Calculations on CH₃F on Hf/N-terminated HfN(100) with detailed balance with unit sticking on r2SCAN+rVV10//rev-vdW-DF2 (remark: the same calculation in rev-vdW-DF2 missed its lab check on binding energies) yield a log10(k_d/s⁻¹) for desorption at 200 °C of 9.1, a log10(k_d/s⁻¹) for desorption at 300 °C of 10.0 and a log10(k_d/s⁻¹) for desorption at 400 °C of 10.7.
With detailed balance with unit sticking on r2SCAN+rVV10//rev-vdW-DF2, we obtain for CH₃CHCHC(CH₃)O adsorbed on Al/Cu-terminated η2-CuAl (001) (b < c < a axis convention) (remark: the same calculation in rev-vdW-DF2 missed its lab check on binding energies) a log10(k_d/s⁻¹) for desorption at 200 °C of -12.3, a log10(k_d/s⁻¹) for desorption at 300 °C of -6.8 and a log10(k_d/s⁻¹) for desorption at 400 °C of -3.0.